At the rev-vdW-DF2 level, an ordered monolayer of the phosphonic acid C4H11O3P (R-PO(OH)2 → RPO3* + H2, R = butyl) on bare Cu(100) surface (5.26 molecules per nm², 2 per cell) (remark: this kind of calculation missed its lab check; such changes were mostly too negative) shows a coating-induced work function change of 0.38 eV.